At the r²SCAN level, Ga4HfRh5 in No. 123 shows a per-atom electron population of the occupied Ga(4p) states of 2.1 and a centroid of the occupied Ga 4p PDOS (E_F = 0) of -4.70 eV.
According to r²SCAN, BaAu12Ga6 in R-3m has a per-atom electron population of the occupied Ga(4p) states of 2.4 and a centroid of the occupied Ga 4p PDOS (E_F = 0) of -3.96 eV.
According to r²SCAN+rVV10, C16H16N2O3 in No. 2 has a per-atom electron population of the occupied N(2p) states of 3.3 and a barycentre of the filled part of the N 2p band referenced to the valence band edge E_v of -5.56 eV.
According to r²SCAN, AgSnTb in No. 186 has a per-atom electron population of the occupied Sn(5p) states of 3.3 and a centroid of the occupied Sn 5p PDOS (E_F = 0) of -2.58 eV.
According to r²SCAN, Al8Cu4Np in No. 139 has a per-atom electron population of the occupied Al(3p) states of 2.3 and a centroid of the occupied Al 3p PDOS (E_F = 0) of -4.32 eV.
At the r²SCAN level, La3Sn2Zn4 in No. 12 shows a per-atom electron population of the occupied La(5d) states of 2.4, a centroid of the occupied La 5d PDOS (E_F = 0) of -1.75 eV, a per-atom electron population of the occupied La(4f) states of 0.1, a centroid of the occupied La 4f PDOS (E_F = 0) of -1.26 eV, a per-atom electron population of the occupied Zn(3d) states of 9.9 and a centroid of the occupied Zn 3d PDOS (E_F = 0) of -7.19 eV.
At the r²SCAN level, MgNiIn5 in P4/mmm shows a per-atom electron population of the occupied Ni(3d) states of 8.9, a centroid of the occupied Ni 3d PDOS (E_F = 0) of -1.90 eV, a per-atom electron population of the occupied In(5s) states of 1.2, a centroid of the occupied In 5s PDOS (E_F = 0) of -5.51 eV, a per-atom electron population of the occupied In(5p) states of 2.1 and a centroid of the occupied In 5p PDOS (E_F = 0) of -3.62 eV.
According to r²SCAN, Al2NbZn in No. 119 has a per-atom electron population of the occupied Nb(4d) states of 4.8, a centroid of the occupied Nb 4d PDOS (E_F = 0) of -1.83 eV, a per-atom electron population of the occupied Zn(3d) states of 9.9, a centroid of the occupied Zn 3d PDOS (E_F = 0) of -7.16 eV, a per-atom electron population of the occupied Al(3p) states of 2.3 and a centroid of the occupied Al 3p PDOS (E_F = 0) of -3.23 eV.
At the r²SCAN level, Mg6NiCu5 in Immm shows a per-atom electron population of the occupied Ni(3d) states of 9.1, a centroid of the occupied Ni 3d PDOS (E_F = 0) of -1.44 eV, a per-atom electron population of the occupied Cu(3d) states of 9.9 and a centroid of the occupied Cu 3d PDOS (E_F = 0) of -3.19 eV.
At the r²SCAN level, Ga3Nb4Ta in No. 140 shows a per-atom electron population of the occupied Ta(5d) states of 4.0, a centroid of the occupied Ta 5d PDOS (E_F = 0) of -2.20 eV, a per-atom electron population of the occupied Nb(4d) states of 4.2, a centroid of the occupied Nb 4d PDOS (E_F = 0) of -1.86 eV, a per-atom electron population of the occupied Ga(4s) states of 1.0 and a centroid of the occupied Ga 4s PDOS (E_F = 0) of -6.99 eV.
At the r²SCAN level, AlCaRhSi2 in No. 119 shows a per-atom electron population of the occupied Rh(4d) states of 8.5, a centroid of the occupied Rh 4d PDOS (E_F = 0) of -2.81 eV, a per-atom electron population of the occupied Al(3p) states of 2.3, a centroid of the occupied Al 3p PDOS (E_F = 0) of -4.45 eV, a per-atom electron population of the occupied Si(3p) states of 3.2 and a centroid of the occupied Si 3p PDOS (E_F = 0) of -3.47 eV.
At the r²SCAN+U+rVV10 level, Br6Fe2Na in No. 5 shows a per-atom electron population of the occupied Fe(3d) states of 6.1, a barycentre of the filled part of the Fe 3d band referenced to the valence band edge E_v of -4.76 eV, a per-atom electron population of the occupied Br(4p) states of 5.5 and a barycentre of the filled part of the Br 4p band referenced to the valence band edge E_v of -2.02 eV.
According to r²SCAN, Al9Ni3Sc2 in No. 15 has a per-atom electron population of the occupied Sc(3d) states of 2.1, a centroid of the occupied Sc 3d PDOS (E_F = 0) of -2.39 eV, a per-atom electron population of the occupied Ni(3d) states of 8.9, a centroid of the occupied Ni 3d PDOS (E_F = 0) of -3.08 eV, a per-atom electron population of the occupied Al(3p) states of 2.3 and a centroid of the occupied Al 3p PDOS (E_F = 0) of -4.34 eV.
At the r²SCAN level, NiSeTe in No. 31 shows a per-atom electron population of the occupied Ni(3d) states of 8.7, a centroid of the occupied Ni 3d PDOS (E_F = 0) of -2.84 eV, a per-atom electron population of the occupied Te(5s) states of 1.9, a centroid of the occupied Te 5s PDOS (E_F = 0) of -12.18 eV, a per-atom electron population of the occupied Te(5p) states of 4.1 and a centroid of the occupied Te 5p PDOS (E_F = 0) of -4.14 eV.
At the r²SCAN+rVV10 level, C7H8ClCuN3O2 in P-1 shows a per-atom electron population of the occupied Cu(3d) states of 9.3, a barycentre of the filled part of the Cu 3d band referenced to the valence band edge E_v of -2.19 eV, a per-atom electron population of the occupied C(2p) states of 2.5, a barycentre of the filled part of the C 2p band referenced to the valence band edge E_v of -5.59 eV, a per-atom electron population of the occupied O(2p) states of 4.7 and a barycentre of the filled part of the O 2p band referenced to the valence band edge E_v of -3.41 eV.
At the r²SCAN+rVV10 level, Cs2S5Si2 in No. 15 shows a per-atom electron population of the occupied Cs(5p) states of 6.0, a barycentre of the filled part of the Cs 5p band referenced to the valence band edge E_v of -7.26 eV, a per-atom electron population of the occupied Si(3p) states of 2.2, a per-atom electron population of the occupied S(3p) states of 4.8 and a barycentre of the filled part of the S 3p band referenced to the valence band edge E_v of -1.94 eV.